Computed values

W2MoVO8 (Cmm2), (010) surface, 6.8 Å film by DFT (PBEsol) -> surface energy per unit area 1.18 J m⁻²
CuAgGe$_{2}$P$_{2}$S$_{2}$ (Pm, no. 6) by PET-MAD-S 1.6 (machine-learned potential) -> mean atomic volume 20.2 Å3/atom